Computed values

Formula, Symmetry, Functional, Result
C20H36I2N4NiO2, P-1, r²SCAN+rVV10, band gap pressure coefficient 49.1 meV/GPa; computed slope of E_g versus the natural logarithm of volume -0.54 eV; computed volume deformation potential of the minimum direct band gap -0.59 eV; bulk modulus B 11.0 GPa
K2EuNb5O15, Pbam, DFT-r2SCAN, band gap pressure coefficient 6.9 meV/GPa; computed slope of E_g versus the natural logarithm of volume -1.10 eV; computed volume deformation potential of the minimum direct band gap -1.00 eV; d ln μ/d ln V of the magnetic moment μ 0.24; bulk modulus B 159 GPa